MgCdGe2As4 (110) surface (space group I-4), terminated by As over CdGe and, on the other side, terminated by As over MgGe by r²SCAN+rVV10 → average surface energy 0.75 J/m^2, average isotropic surface stress (positive = tensile) 0.8 N/m
Y5PTe5 (20-1) surface (space group C2/m), terminated by Y3PTe2 over Y and, on the other side, terminated by Y over 3 Te by r²SCAN+rVV10 → average surface energy 0.65 J/m^2, average isotropic surface stress (positive = tensile) 1.0 N/m
Zn4P6N12S (211) surface (space group I-43m), terminated by a half-occupied layer of N over N and 3 Zn and, on the other side, terminated by a half-occupied layer of N over 2 P by DFT (r2SCAN) → average surface energy 2.13 J/m^2, average isotropic surface stress (positive = tensile) -0.1 N/m
intermetallic YGa2 (0001) surface (space group P6/mmm), terminated by Y over 2 Ga and, on the other side, terminated by 2 Ga over Y by DFT (r2SCAN) → average surface energy 1.63 J/m^2, average isotropic surface stress (positive = tensile) -1.2 N/m
barium platinum phosphide (BaPt2P) (space group I41/amd), (101)-oriented surface, terminated by Pt over Ba and, on the other side, terminated by Ba over P by r²SCAN+rVV10 → average surface energy 1.05 J/m^2, average isotropic surface stress (positive = tensile) 0.0 N/m
intermetallic URhSn (10-10) surface (space group P-62m), terminated by Sn over Rh and, on the other side, terminated by URhSn over Sn by DFT (r2SCAN) → average surface energy 1.24 J/m^2, average isotropic surface stress (positive = tensile) 1.2 N/m
CsCl-type SmCd (space group Pm-3m), (111) surface, ending in Sm over Cd and, on the other side, ending in Cd over Sm by DFT (r2SCAN) → average surface energy 1.09 J/m^2, average isotropic surface stress (positive = tensile) 0.7 N/m
CoIr4 (space group I4/m), (101) surface, ending in Ir over Ir, Ir and Ir and, on the other side, ending in Co over Ir by DFT (r2SCAN) → average surface energy 2.91 J/m^2, average isotropic surface stress (positive = tensile) 1.9 N/m
dysprosium cobalt carbide (DyCoC) (space group P42/mmc), (001)-oriented surface, terminated by CoC over Dy and, on the other side, terminated by Dy over CoC by DFT (r2SCAN) → average surface energy 2.26 J/m^2, average isotropic surface stress (positive = tensile) 0.7 N/m
intermetallic Y6Ru2In (011) surface (space group Immm), terminated by In over Y and, on the other side, terminated by Y over Y2Ru by DFT (r2SCAN) → average surface energy 1.21 J/m^2, average isotropic surface stress (positive = tensile) 1.1 N/m
YCoNiSi2 (space group I-4m2), (001) surface, ending in Si over CoNi and, on the other side, ending in Y over Si by DFT (r2SCAN) → average surface energy 1.86 J/m^2, average isotropic surface stress (positive = tensile) 0.6 N/m
titanium niobium aluminum carbide (Ti3NbAl2C2) (space group P3m1), (0001)-oriented surface, terminated by Al over Ti, C, Ti, Al and Nb and, on the other side, terminated by Ti over C and Nb by DFT (r2SCAN) → average surface energy 2.15 J/m^2, average isotropic surface stress (positive = tensile) 1.5 N/m
Gd4B3C4 (010) surface (space group P2/m), terminated by Gd2B2C2 over Gd2BC2 and, on the other side, terminated by Gd2BC2 over Gd2B2C2 by DFT (r2SCAN) → average surface energy 1.89 J/m^2, average isotropic surface stress (positive = tensile) 0.6 N/m
D022 TaAl3 (space group I4/mmm), (101) surface, ending in Al over Al and Ta and, on the other side, ending in Al over Ta by DFT (r2SCAN) → average surface energy 2.30 J/m^2, average isotropic surface stress (positive = tensile) 1.8 N/m
barium titanium oxide (Ba2Ti6O13) (space group C2/m), (001)-oriented surface, terminated by Ba (out of BaTi) over O and, on the other side, terminated by O over Ti (out of BaTi) and O by r²SCAN+U → average surface energy 1.13 J/m^2, empty surface state depth below EC 0.29 eV, average isotropic surface stress (positive = tensile) 1.1 N/m
intermetallic CaLa3Au2 (001) surface (space group Pmc21), terminated by La over 2 Au, La and La and, on the other side, terminated by Ca over La by DFT (r2SCAN) → average surface energy 0.85 J/m^2, average isotropic surface stress (positive = tensile) 1.2 N/m